Calculated properties

- Mn₃FeNi₂ (space group P4/mmm), +3% biaxial strain in the (110) plane: PBEsol+DMFT maximum long-time d-shell magnetic moment in the paramagnetic phase 3.625 μ_B, largest instantaneous d-electron local moment 3.759 μ_B
- AuNiSb (space group F4̄3m): PBEsol+DMFT maximum long-time d-shell magnetic moment in the paramagnetic phase 0.077 μ_B, largest instantaneous d-electron local moment 0.957 μ_B, quasi-particle mass in units of the bare band mass 1.240
- MgCuZn2Se4 (space group I-42m): PBEsol+DMFT maximum long-time d-shell magnetic moment in the paramagnetic phase 0.046 μ_B, largest instantaneous d-electron local moment 0.412 μ_B, quasi-particle mass in units of the bare band mass 1.017
- Tl₂PdCl₃Br (space group Amm2), -1.6% uniaxial strain along [001]: PBEsol+DMFT maximum long-time d-shell magnetic moment in the paramagnetic phase 0.000 μ_B, largest instantaneous d-electron local moment 0.808 μ_B
- TaRuGe (space group P-6m2): PBEsol+DMFT maximum long-time d-shell magnetic moment in the paramagnetic phase 0.041 μ_B, largest instantaneous d-electron local moment 1.478 μ_B, quasi-particle mass in units of the bare band mass 1.058
- C54-titanium disilicide: PBEsol+DMFT maximum long-time d-shell magnetic moment in the paramagnetic phase 0.078 μ_B, largest instantaneous d-electron local moment 1.638 μ_B, quasi-particle mass in units of the bare band mass 1.096
- LT-TiPtGe, -3% biaxial strain in the (110) plane: PBEsol+DMFT maximum long-time d-shell magnetic moment in the paramagnetic phase 0.015 μ_B, largest instantaneous d-electron local moment 1.573 μ_B
- AuPdSn (space group P4/nmm): PBEsol+DMFT maximum long-time d-shell magnetic moment in the paramagnetic phase 0.022 μ_B, largest instantaneous d-electron local moment 0.663 μ_B, quasi-particle mass in units of the bare band mass 1.012
- corundum-type V2O3 (space group R-3c), -3.6% biaxial strain in the (10-10) plane, other dimensions held: PBEsol+DMFT maximum long-time d-shell magnetic moment in the paramagnetic phase 1.373 μ_B, largest instantaneous d-electron local moment 1.975 μ_B, quasi-particle mass in units of the bare band mass 3.832
- distorted 1T-niobium ditelluride: PBEsol+DMFT maximum long-time d-shell magnetic moment in the paramagnetic phase 0.133 μ_B, largest instantaneous d-electron local moment 1.748 μ_B, quasi-particle mass in units of the bare band mass 1.099
- Mo₃Rh₂Co (space group P6̄m2): PBEsol+DMFT maximum long-time d-shell magnetic moment in the paramagnetic phase 0.396 μ_B, largest instantaneous d-electron local moment 1.782 μ_B, quasi-particle mass in units of the bare band mass 1.355
- Cu₂Al₃GaO₈ (space group R3̄m): PBEsol+DMFT maximum long-time d-shell magnetic moment in the paramagnetic phase 0.948 μ_B, largest instantaneous d-electron local moment 0.976 μ_B
- HfNbMn₂ (space group P4/mmm): PBEsol+DMFT maximum long-time d-shell magnetic moment in the paramagnetic phase 0.330 μ_B, largest instantaneous d-electron local moment 1.899 μ_B, quasi-particle mass in units of the bare band mass 1.399
- Ni2SnSb (space group P-6m2): PBEsol+DMFT maximum long-time d-shell magnetic moment in the paramagnetic phase 0.068 μ_B, largest instantaneous d-electron local moment 0.965 μ_B, quasi-particle mass in units of the bare band mass 1.230
- A15 Nb₃Pt: PBEsol+DMFT maximum long-time d-shell magnetic moment in the paramagnetic phase 0.168 μ_B, largest instantaneous d-electron local moment 1.738 μ_B, quasi-particle mass in units of the bare band mass 1.130
- MnFeAs4 (space group P2/m): PBEsol+DMFT maximum long-time d-shell magnetic moment in the paramagnetic phase 1.291 μ_B, largest instantaneous d-electron local moment 2.196 μ_B, quasi-particle mass in units of the bare band mass 2.589